Computed values

Crystal	System	Theory	Remark	E<sub>a</sub> for permeation (highest transition state on the easiest route through the glass vs. the free gas) [eV]	Diffusion energy barrier ΔE<sub>diff</sub> (top of the easiest pathway through the glass, with the lowest-energy site as zero) [eV]
hydrogenated amorphous carbon (a-C:H) with 36% H (modelled as C96H54)	one HCl molecule, at one cell's bottleneck, in a ring of 27 C atoms, centred 1.48 Å from the nearest atom of the undisturbed glass, closest contact H to C 1.45 Å	r2SCAN on r2SCAN+rVV10 geometries	not checked against measurements; the glass is a bond-switching model; for the intact gas, which may also react with the glass	3.80	3.99
amorphous carbon-doped silicon oxide (SiCOH) with a methyl/Si molar ratio of unity (represented by Si<sub>22</sub>C<sub>22</sub>O<sub>33</sub>H<sub>66</sub>)	one Ne atom, at the limiting aperture of a single model cell, centered 1.44 Å from the closest atom of the undeformed glass, with a nearest contact of 2.37 Å from diffusant Ne to network H	rev-vdW-DF2 on r2SCAN+rVV10 geometries	not checked against measurements; the glass is a bond-switching model	0.27	0.36